First-principles data

crystal; space group; system; theory; enthalpy of dissolution per Zr atom [eV]; heat of solution of zirconium at its solubility limit [eV]; Zr-induced volume change per dopant atom [Å³]
ScTi₃N₄; Cmmm, no. 65; dilute Zr impurity; r2SCAN meta-GGA; -2.65; 0.58; 5.7
Ti5N2; C2/c; dilute Zr solute; r2SCAN meta-GGA; 0.19; 0.24; 5.2